Simulation summary

r²SCANh run on Zn31CaO16S16 [C2, no. 5] finished: calculated bandgap = 2.48 eV
r²SCAN run on CaB6O10 [P21/c, no. 14] finished: bulk elastic modulus = 70 GPa
r²SCAN run on Co3La2(010) surface [Cmce, no. 64] (remark: on (010), with the saddle 0.62 eV below the gas) finished: kinetic barrier to dissociative adsorption of H2O gas with the r2SCAN meta-GGA = 0.00 eV
HSE06 run on Ra4SrAu2O8 [I4/mmm] finished: calculated direct band gap = 2.47 eV, calculated SOC-corrected band gap = 2.47 eV
r²SCAN run on RuCo(100) surface [Pmma, no. 51] finished: surface energy = 2.43 J/m²
r²SCAN run on La2SbH3 [C2/m, no. 12] finished: volume per atom = 18.9 A^3/atom
r²SCAN run on Sc4N [Pm-3m, no. 221], non-spin-polarized finished: volume per atom = 19.1 A^3/atom
r²SCAN run on Ho3Te2(001) surface [Pnma, no. 62] finished: surface energy = 0.79 J/m²
r²SCAN run on NbO [Pm-3m, no. 221] finished: formation enthalpy = -2.22 eV per atom; vs lab value: formation enthalpy -406 kJ/mol, or -2.1 eV/atom (defect NaCl type)
r²SCANh run on Ga15Ag16YTe8S24 [P1, no. 1] finished: volume per atom = 23.8 A^3/atom
r²SCANh run on Zn3Cd4Mg8CaS16 [I-4m2, no. 119] finished: calculated bandgap = 3.57 eV
r²SCAN run on ScRbO2 [R-3m, no. 166] finished: formation enthalpy = -2.94 eV per atom
r²SCAN run on Zr2BaO5(010) surface [Pnma, no. 62] finished: surface energy = 0.98 J/m²
r²SCAN run on NbTi5C3(010) surface [C2/m, no. 12] finished: electron work function = 3.45 eV
r²SCAN run on Ba3Ru2O9 [R-3m], (0001) surface finished: surface energy = 0.45 J/m²
r²SCAN run on WGe2 [P6222, no. 180] finished: shear modulus G = 109 GPa, modulus of elasticity in tension = 275 GPa